When tetragonal YBi<sub>2</sub>O<sub>4</sub>Cl (space group No. 123) is calculated with PBE+U, the electron band mass is 0.27 m_0.